DFT results

Crystal  Symmetry  Method  Remark  Surface energy [J/m2]
tetragonal Ti2Fe4SnSi (312) surface  P4/mmm  r2SCAN meta-GGA  may be polar  2.2